Calculated properties

r²SCAN+D3(BJ) predicts that monoclinic MoS₂Se₂W (Pm, No. 6) has a lattice constant a of 5.608 Å, a lattice constant b of 3.237 Å, a lattice constant c of 6.601 Å, a density of 7.251 g/cm³, a mean distance to the nearest neighbour of 2.444 Å and a β of the conventional cell of 106.5 °.